First-principles data

According to r2SCAN+rVV10//rev-vdW-DF2, Al(N(CH3)2)(dmap) adsorbed on Al/Cu-terminated η2-CuAl(001) (axes b < c < a) (dmap: 1-dimethylamino-2-propoxide) (remark: the same calculation in rev-vdW-DF2 missed its lab check) has an energy of formation from Al(s), CH4(g), H2O(g), NH3(g) and H2(g) of 2.97 eV. According to harmonic transition-state theory on rev-vdW-DF2, the reaction Mo(CH2CHCH2)Cp(CO)2* → Mo(CH2CCH2)Cp(CO)2* + H* on Mo(321) precovered with 6.6 CO per nm² (1.67 nm² cell) (remark: this method missed its lab check on clean surfaces' barriers; the barrier may be far too high, as the path may not begin at the reactant's lowest pose; any barrier to entering the layer is left out; may be too fast, as any rise to the separated fragments isn't counted) has a base-10 logarithm of the reaction probability per incident gas molecule at 300 °C, if not blocked by the layer of 0.0. According to r2SCAN meta-GGA, an In atom (bonded to 6 O; 2.72 Å from the defect) at interstitial H (charge +1; as a hydroxyl; nearest metals Zn at 2.3 Å, Zn at 2.4 Å, In at 2.5 Å, Zn at 2.5 Å and Zn at 2.6 Å) in amorphous indium zinc oxide with an atomic In:Zn ratio of 1:2 (remark: such values missed their lab check, which had only other elements; a learned potential made the glass) has a ¹¹⁵In nuclear quadrupole coupling constant (C_Q) of -92 MHz and an electric-field-gradient (EFG) asymmetry η of 0.27. At the r2SCAN-D4//ωB97X-D3(BJ) level, the gas-phase reaction MoOCl4 + C6H5OH → Mo(OC6H5)(OH)Cl4 (second reactant: a molecular model of a phenolic hydroxyl; surface modeled: an oxidised carbon mask, or a resist) (remark: not checked against measurements) shows an enthalpy of reaction at 298 K of -5.1 kJ mol⁻¹. At the ωB97X-D3(BJ) level, the gas-phase protonolysis TS for SiI(OCH3)3 + HI → SiI2(OCH3)2 + CH3OH (singlet path) shows a distance between the Si and O atoms of the bond being broken of 1.82 Å, a MBO of the breaking Si–O bond of 0.75, a distance between the H and I atoms of the bond being broken of 2.24 Å, a MBO of the breaking H–I bond of 0.22, a forming Si–I bond length of 2.85 Å and a Mayer bond order between the bond-forming Si and I atoms of 0.59. According to PBE0-D3(BJ)//ωB97X-D3(BJ), the abstraction reaction Ru(cymene)(tmm) + CH3 -> Ru(cyclo[C(CH(CH2)(CH3))CHCHC(CH3)CHCH])(tmm) + CH4 (gas phase) (cymene: p-cymene, tmm: trimethylenemethane) (remark: the same calculation in ωB97M-V missed its lab check on activation energies) has a 298 K activation enthalpy for the doublet channel measured from the separated-reactant asymptote of 38.5 kJ mol⁻¹. According to PBEsol + Kubo-Greenwood, antisite disorder in Al3Ti in I4/mmm (D022 structure, long-range order parameter 0.50, where 1 is ordered and 0 random, begun with parallel moments, atoms at rest, averaged over directions) (remark: not checked against measurements; a cell changed shape, which a film might not allow; relaxed without spin) has a residual resistivity ρ_↑ of the spin channel parallel to the initial magnetic moments of 290 uOhm cm and a residual electrical resistivity of the down-spin subband alone (initial moments taken as spin up) of 290 uOhm cm. At the GGA-PBEsol level, interphase-boundary diffusion of Pt along coincidence-matched Cu(111)/N-terminated WC-prototype TaN(0001) (matched at 4:3 surface cells, rotated by 30°, TaN strained by -0.6% and -0.6%) (remark: the same calculation in r2SCAN missed its lab check; an idealized interface) shows an energy of the segregated solute minus that at its most stable site in bulk Cu of -0.02 eV.